Simulation summary

| crystal | space group | case | method | electron effective mass m* [m0] |
|---|---|---|---|---|
| monoclinic ordered Sn₀.₅Si₀.₅O₂ | Pc, no. 7 | (001) plane strained biaxially by +2%, remaining dimensions unchanged | DFT-LDA | 0.59 |
| monoclinic Ag1 Li1 P2 S6 | C2, no. 5 | under biaxial strain of -1% in the (010) plane | GGA-PBE | 1.55 |